Simulation summary

PBEsol+DMFT run on monoclinic TiCr₂Te₂Se₂ (Cm), -1.5% [100] uniaxial strain finished: largest screened d-shell local moment in the paramagnetic phase = 3.676 μB, largest instantaneous d-electron local moment = 3.855 μB